First-principles data

Q: What does r2SCAN-D4//ωB97X-D3(BJ) give for the gas-phase dissociative ionization e⁻ + ZnMe(SH) → Zn(SH)⁺ + CH3 + 2 e⁻ (remark: not checked against measurements)?
A: The thermochemical threshold energy at 0 K is 11.27 eV.

Task: estimate the B2GP-PLYP-D3(BJ)//ωB97X-D3(BJ) result for the GeCl$_{3}$ + rearranged NC$_{4}$H$_{8}$⁺ + 2e⁻ channel in the electron ionization of gas-phase GeCl$_{3}$(NC$_{4}$H$_{8}$) (ligand: pyrrolidino) (remark: not checked against measurements).
Answer: thermochemical threshold energy at 0 K 8.34 eV

Task: estimate the CCSD(T)//ωB97X-D3(BJ) result for the gas-phase electron-impact dissociative ionization Nb(OH)3 + e⁻ → OH⁺ + Nb(OH)2 + 2e⁻ (remark: not checked against measurements; a ground state's spin is unsure).
Answer: thermochemical threshold energy at 0 K 17.51 eV

Task: estimate the r2SCAN-D4//ωB97X-D3(BJ) result for the gas-phase dissociative ionization e⁻ + HfI(NMe2) → Hf(NMe2)⁺ + I + 2 e⁻ (remark: not checked against measurements).
Answer: thermochemical threshold energy at 0 K 9.67 eV

Task: estimate the r2SCAN-D4//ωB97X-D3(BJ) result for the process e⁻ + Si(SiH$_{3}$)F$_{2}$ → SiF$_{2}$⁻ + SiH$_{3}$ (DEA, gas phase) (remark: not checked against measurements).
Answer: thermochemical threshold energy at 0 K 0.88 eV

Task: estimate the PBE0-D3(BJ)//ωB97X-D3(BJ) result for the gas-phase ion-pair formation e⁻ + NsBu2 → CH3CH2CH(CH3)NC(CH3)CH2CH3⁺ + H⁻ + e⁻ (parent molecule: di-sec-butylaminyl radical) (remark: not checked against measurements).
Answer: thermochemical threshold energy at 0 K 8.45 eV

Q: What does B2GP-PLYP-D3(BJ)//ωB97X-D3(BJ) give for the gas-phase dissociative electron attachment e⁻ + PH2(tBu) → PH(tBu) + H⁻ (remark: not checked against measurements)?
A: The thermochemical threshold energy at 0 K is 2.85 eV.

Task: estimate the B2GP-PLYP-D3(BJ)//ωB97X-D3(BJ) result for the gas-phase dissociative electron attachment e⁻ + InCl2(NMe3) → InCl(NMe3)⁻ + Cl (remark: not checked against measurements).
Answer: thermochemical threshold energy at 0 K 2.21 eV